First-principles data

Formula; Functional; Shortest distance across the interface [angstrom]; Interface dipole potential [eV]
Pm-3m NbRh3(110) on C2/m Al2O3(100); r2SCAN+rVV10; 2.21; 0.51